Simulation summary

| compound | symmetry | case | theory | remark | result |
|---|---|---|---|---|---|
| Ca₂Rh₃Zn | No. 166 | V_Ca[0], 24-atom cell | r2SCAN | - | electronic density of states near the Fermi level (within about 0.4 eV) 0.919 states/eV per atom |
| Ca₈Y | No. 139 | (001) surface, 8.2 Å film | r2SCAN | - | electronic density of states near the Fermi level (within about 0.2 eV) 1.257 states/eV per atom |
| V6Ga2C | I4/mmm | (101) surface, 8.8 Å film | PBEsol+DMFT | - | largest long-lived d-shell local moment in the paramagnetic state 0.408 μ_B; largest unscreened (instantaneous) d-shell local moment 1.978 μ_B; m*/m_band 1.393 |
| MoS₅TeW₂ | No. 156 | P_S (site 2 of 5), 1 in 20 | HSE06+D3(BJ) | - | computed E_gap (HOMO-LUMO) 0.000 eV |
| MoNb₆Ru | No. 139 | - | r²SCAN+SOC | - | electronic density of states near the Fermi level (within about 0.4 eV) 0.691 states/eV per atom |
| Sc5GeS5 | C2/m | - | PET-OMat-S (machine-learned potential) | - | wavenumber of the lowest-lying optical phonon at the Brillouin zone centre (negative if imaginary) 122.9 cm^-1 |
| Cl₄Cu₂KLi | No. 23 | - | PBEsol | - | hole conductivity effective mass (directional harmonic mean) 1.105 mₑ; modulus of rigidity (Hill average) 6.83 GPa; E_VRH 17.68 GPa; ν (Hill average) 0.295; longitudinal wave velocity of the polycrystalline aggregate 2.873 km/s |
| MoSiTi | No. 62 | (001) surface, 12.0 Å film | vdW-DF2 | - | E_vac − E_F 4.3 eV |
| Sc4GaN5 | Immm | (010) surface, 8.9 Å film | LDA | - | ionization potential 3.9 eV |
| BaSrTi2O6 | R3m | - | r2SCAN | doubtful: two programs disagree under PBEsol | modulus of rigidity (Hill average) 60.43 GPa; E_VRH 157.0 GPa; ν (Hill average) 0.299; longitudinal wave velocity of the polycrystalline aggregate 6.171 km/s; polycrystalline transverse sound velocity 3.302 km/s; Debye temperature Θ_D from the average sound velocity 473.3 K |
| C₂Hf₃ | No. 166 | (11-20) surface, 4.9 Å film | r2SCAN | - | E_surf 3.0 J/m^2 |
| CoRh₂Sb | No. 139 | (100) surface, 3.9 Å film | HSE06 | doubtful: it includes the strain energy of another functional's geometry | E_surf 1.8 J/m^2 |